When MgNiH₃ [Pm-3m] is calculated with mBEEF, the N(E) within ~0.4 eV of EF is 0.121 states/eV per atom.

We ran SevenNet-l3i5 (machine-learned potential) on V₈Mo₄Cr (110) [C2/m] (7.6 Å thick film) and found that its surface energy per unit area is 3.09 J m⁻².

We ran optB88-vdW on a Ge substitutional on Al (7-fold site) in Mg₃Ag₂Al₇ [R-3m] (1 out of 28) (remark: doubtful: it includes the strain energy of another functional's geometry) and found that its substitution energy is 0.22 eV.

We ran DFT-LDA on a neutral Y interstitial in Mg3Y3PdAuCu [P3] (27-atom cell) (remark: doubtful: a label or description may not fit the structure that was computed) and found that its N(E) within ~0.4 eV of EF is 0.709 states/eV per atom.

When a Zn substitutional on As in Sc₂CoAs [Amm2] (1 out of 6) is calculated with AM05 (remark: doubtful: it includes the strain energy of another functional's geometry), the substitution energy is 2.33 eV.

We ran HSEsol on PtAu (100) [Cmmm] (6.9 Å thick film) (remark: doubtful: it includes the strain energy of another functional's geometry) and found that its surface energy per unit area is 1.99 J m⁻².

We ran HSE06 hybrid DFT on Al5NP3As [Imm2] and found that its computed bandgap is 1.90 eV.

When a neutral Sc vacancy (site 1 of 2) in Sc₃NbPd₁₂ [P4/mmm] (vs. pure elements, 32 atoms/cell) is calculated with SOGGA11 (remark: doubtful: it includes the strain energy of another functional's geometry), the formation enthalpy is 4.71 eV.